crystal, space group, theory, shear modulus [GPa], Young's modulus [GPa]
Y3InC2, Cmcm, r2SCAN meta-GGA, 24, 64